formula, case, functional, remark, result
fluorine-terminated m-HfO2(-111) with a F surface density of 18.3 nm⁻², "ligand transfer F* + SiHCl(CH3)2 → H* + SiFCl(CH3)2, which hands H to a top Hf atom (originally bonded to 5 F and 3 O), 1.31 nm² cell", rev-vdW-DF2//r²SCAN+rVV10, "r2SCAN+rVV10 missed its lab check on barriers; the starting site has a lower form; the surface is metastable, as it has a lower form", "activation energy E_a, referenced to the adsorbed state 1.09 eV; apparent activation barrier relative to the separated reactants 0.60 eV; barrier for the reverse step, starting from the adsorbed products 0.23 eV"
"SiO2(101) (α-cristobalite, 4.9 single silanols/nm²)", "band of the Si-O stretch of OH bonded to Si (one mode per cell) at the reacting site after the step O-SiMe3* + GaMe3 → O-GaMe2* + SiMe4 (earlier: SiMe3(NMe2) binds at O-H and loses NMe2 as HNMe2), 1.6 nm² cell", rev-vdW-DF2, such values missed their lab check in r2SCAN+rVV10; the product may have lower forms, harmonic vibrational frequency 890 cm⁻¹